Calculated properties

VASP (PBE, rigid bands) run on H|Ge2|CN at +3% strain with 19×10¹² electrons per cm² finished: Stark shift of the gap = -44 meV, gate voltage = 2.09 V
VASP (PBE, rigid bands) run on H|Si1Ge2Si1|CH3 with 16.5×10¹² holes per cm² finished: Stark shift of the gap = 6 meV
VASP (PBE, rigid bands) run on H|Ge1Si1|H at +0.5% strain with 14.5×10¹² holes per cm² finished: Stark shift of the gap = 29 meV, gate voltage = -1.09 V, capacitance-equivalent thickness = 1.69 nm
Quantum ESPRESSO (PBE, charged gate) run on H|Ge2Si1|H at −0.7% strain with 15×10¹² electrons per cm² finished: Stark shift of the gap = 52 meV, gate voltage = 2.33 V, capacitance-equivalent thickness = 1.73 nm